First-principles data

## CdZn3Se4 [Amm2], holes
HSE06 + spin-orbit coupling results
Seebeck coefficient at 900 K (doping 1e+18 per cm³): 663 μV/K
Seebeck coefficient at 900 K (doping 1e+19 per cm³): 466 μV/K
Seebeck coefficient at 900 K (doping 1e+20 per cm³): 275 μV/K
Seebeck coefficient at 900 K (doping 1e+21 per cm³): 120 μV/K

## SrSi(AsO4)2 [C2/m], p-type transport
r2SCAN + spin-orbit coupling results
Seebeck coefficient at 900 K (doping 1e+18 per cm³): 786 μV/K
Seebeck coefficient at 900 K (doping 1e+19 per cm³): 587 μV/K
Seebeck coefficient at 900 K (doping 1e+20 per cm³): 389 μV/K
Seebeck coefficient at 900 K (doping 1e+21 per cm³): 192 μV/K

## Ba3YB9O18 [P63/m], p-type transport
r2SCAN + spin-orbit coupling results
remark: The holes are so heavy that they may hop rather than move in bands, which the calculation assumes
Seebeck coefficient at 900 K (doping 1e+18 per cm³): 782 μV/K
Seebeck coefficient at 900 K (doping 1e+19 per cm³): 584 μV/K
Seebeck coefficient at 900 K (doping 1e+20 per cm³): 385 μV/K
Seebeck coefficient at 900 K (doping 1e+21 per cm³): 184 μV/K

## BiOSe [I4/mmm], p-type transport
HSE06 + spin-orbit coupling results
Seebeck coefficient at 900 K (doping 1e+18 per cm³): 26 μV/K
Seebeck coefficient at 900 K (doping 1e+19 per cm³): 537 μV/K
Seebeck coefficient at 900 K (doping 1e+20 per cm³): 378 μV/K
Seebeck coefficient at 900 K (doping 1e+21 per cm³): 180 μV/K